{"formula": "H₄La₂Po", "sg": "R3̄m, No. 166", "xc": "r²SCAN", "lattice parameter a [angstrom]": 4.146, "c [angstrom]": 24.35}